Within BLYP, the (001) surface of ScHf4N4 in I4/m (9.0 Å film) is found to have a theoretical Eg of 0.00 eV. hexagonal In3CuCa3Si2 in P-62m was studied in HSE03, where its theoretical Eg equals 0.00 eV. Within hybrid DFT (HSE06), a (001)-oriented surface of monoclinic silver(I) sulfite (Ag2SO3) in P21/c (4.7 Å thick film) is found to have a theoretical Eg of 3.61 eV. In the lab, bulk Ag2SO3 (P21/c) shows an optical gap of 3.31 eV (powder, UV-vis diffuse reflectance). Within vdW-DF2, the (10-10) surface of Li2IrSi3 in P63/mmc (12.9 Å film) is found to have a theoretical Eg of 0.00 eV. Experimentally, bulk Li2IrSi3 (phase not stated) has a band gap of 0 eV (a metal, no gap).